Formula	Symmetry	Functional	Magnetic polarization J (spin only) [T]	observed
NbFe4Zn	F-43m	r2SCAN + SOC	1.09	-
ZrFe4Au	F-43m	r2SCAN + SOC	1.26	-
VMn3Co4	I4/mmm	r2SCAN + SOC	1.72	-
PaV3O6	R3	r2SCAN + SOC	0.20	-
NiAsS	P2_13	r2SCAN + SOC	0.09	-
L12 FePd3	-	r2SCAN + SOC	0.90	saturation moment per atom 1.1 μB (Cu3Au type, atomically ordered, low temperature)
spinel AgInCr4S8	-	r2SCAN + SOC	0.52	-
EuAl2As2O7	R32	r2SCAN + SOC	0.45	-